DFT results

PdAu₇ intermetallic [Fm3̄m], neutral palladium interstitial, Pd-rich case, periodic cell with 32 atoms by PET-MAD-S 1.6 (machine-learned potential) -> ΔE_f 3.48 eV
Cu2GaAlTe4 [I-42m], neutral Al vacancy, 32-atom cell, from the pure elements by HSE (remark: doubtful: it includes the strain energy of another functional's geometry) -> ΔE_f 3.43 eV